Calculated properties

Calculations on Sb2Si3S6 (P-1) with r2SCAN+rVV10 yield a mean atomic volume of 25.4 A^3/atom.

Calculations on tetragonal Mn₂GaSi (P4/mmm) with r²SCAN yield a mean atomic volume of 13.1 A^3/atom.